AlB2-type ZrB<sub>2</sub> | PBE | D(E) averaged from about 0.2 eV below to about 0.2 eV above E<sub>F</sub> 0.105 states/eV per atom
tausonite (SrTiO<sub>3</sub>), uniaxial strain ε = -1% along [110] | r2SCAN+rVV10 | strain energy E<sub>s</sub> 1.155 meV atom⁻¹ | uniaxial stress (+ tensile, − compressive) -3.134 GPa
In<sub>3</sub>Cu<sub>5</sub>O<sub>4</sub> in C2/m, pressurized to 15 GPa | PBE | D(E) averaged from about 0.4 eV below to about 0.4 eV above E<sub>F</sub> 0.272 states/eV per atom
GaAl<sub>3</sub>As<sub>4</sub> in Amm2 | r2SCAN+D3(BJ)-ATM | average volume per atom 22.6 A^3/atom
TaNbMo<sub>4</sub>P<sub>6</sub> in Cm | r²SCAN | unit-cell parameter a 11.31 Å | unit-cell parameter b 6.448 Å | c-axis lattice parameter 5.661 Å | mass per unit volume 7.835 g cm⁻³ | mean nearest-neighbour (NN) spacing 2.467 Å | β (conventional cell) 120.0 deg
Hf<sub>9</sub>Re<sub>4</sub>Fe in P6<sub>3</sub>/mmc | PBE | average volume per atom 19.2 A^3/atom
Zr<sub>2</sub>S<sub>3</sub>Se, two-dimensional structure | r²SCAN | mean nearest-neighbour (NN) spacing 2.563 Å | distance between the outermost atomic planes 3.238 Å | unit-cell parameter a 3.611 Å | unit-cell parameter b 6.249 Å | ⟨d<sub>NN</sub>⟩ (Zr site, 6-fold coordination) 2.624 Å
In<sub>3</sub>GaTe<sub>2</sub>Se<sub>2</sub> in P3m1, uniaxial strain ε = -1.5% along [1-100] | PBE+D3(BJ) | strain energy E<sub>s</sub> 1.174 meV atom⁻¹ | uniaxial stress (+ tensile, − compressive) -0.817 GPa
AgCuSc<sub>2</sub>S<sub>4</sub> in I-4 | MACE-MPA-0 (machine-learned potential) (remark: without LO-TO splitting) | highest Γ-point phonon frequency 324 cm⁻¹
BaGa<sub>2</sub>As<sub>2</sub> in P2<sub>1</sub>/c, ε<sub>biax</sub> = -4.5% in the (010) plane | PBE | calculated direct band gap 1.270 eV
RbCuAlN<sub>2</sub> in P-4m2 | PBE | average volume per atom 17.2 A^3/atom
Si5C4Ge in Imm2, -1.5% biaxial strain in the (001) plane | PBEsol | D(E) averaged from about 0.2 eV below to about 0.2 eV above E<sub>F</sub> 0.101 states/eV per atom | strain energy E<sub>s</sub> 6.284 meV atom⁻¹ | mean in-plane normal stress in the tension-positive convention -5.248 GPa
WMoS4, sheet, -1% biaxial strain in its plane | PBEsol | conduction band minimum below the vacuum level 4.04 eV
ZrTaNb<sub>4</sub>N<sub>6</sub> in P3m1, pressurized to 10 GPa | PW91 | D(E) averaged from about 0.4 eV below to about 0.4 eV above E<sub>F</sub> 0.430 states/eV per atom
thortveitite-type Mg<sub>2</sub>As<sub>2</sub>O<sub>7</sub>, ε<sub>biax</sub> = +1% in the (001) plane | PBEsol | strain energy E<sub>s</sub> 0.997 meV atom⁻¹ | mean in-plane normal stress in the tension-positive convention 1.296 GPa
GaBi in P4/nmm | PBE+D3(BJ) | mass per unit volume 8.927 g cm⁻³ | mean nearest-neighbour (NN) spacing 2.948 Å | unit-cell parameter a 4.671 Å | c-axis lattice parameter 4.753 Å | ⟨d<sub>NN</sub>⟩ (Ga site, 8-fold coordination) 3.126 Å